We ran HSE06 on r²SCAN+rVV10 geometries on an antipolar o-Hf0.5Zr0.5O2 (100) film (Pbca, freestanding, 6 cation layers thick) (2 NH3 adsorbed on each side of the slab per 27 Å² cell, Hf and Zr on alternating planes, indexed to a 10.0 × 5.2 × 5.1 Å bulk cell) (remark: not checked against measurements; the lowest empty level may be a vacuum state; sensitive to the arrangement of H; the k-mesh can miss a band edge) and found that its electron affinity averaged over both surfaces is 0.57 eV and its calculated VBM–CBM gap (counting any surface states) is 4.71 eV. We ran r²SCAN+rVV10 on a free-standing (111) slab of polar orthorhombic (Pca21) HfO2 with 10 cation layers (c as the polar axis, unpassivated) (remark: not checked against measurements; the k-mesh can miss a band edge) and found that its χ (bulk CBM, P⁺ surface) is 0.10 eV and its bulk-referenced electron affinity (negative polarization face) is 4.76 eV. When a free-standing (010) slab of polar orthorhombic (Pca21) ZrO2 with 6 cation layers (P ∥ c, 2 HF(ads) per face, 27 Å² cell) is calculated with one-shot HSE06 on r²SCAN+rVV10 orbitals and geometries (remark: not checked against measurements; sensitive to the arrangement of H; the k-mesh can miss a band edge), the E_ea relative to the bulk conduction-band edge (mean of both sides) is 3.05 eV. We ran one-shot HSE06 on r²SCAN+rVV10 orbitals and geometries on an unsupported (100) nanosheet of 6 cation layers taken from the Pbcn polymorph of TiO2 (isostructural with α-PbO2) (indexed in a 4.5 × 5.5 × 4.9 Å basis, double-sided H2O adsorption, 3 per side per 27 Å² cell) (remark: not checked against measurements; some molecules are loosely bound and turn easily; sensitive to the arrangement of H; one-shot gaps come out too wide in this compound; the k-mesh can miss a band edge) and found that its electron affinity averaged over both surfaces is 3.29 eV and its calculated VBM–CBM gap (counting any surface states) is 4.79 eV.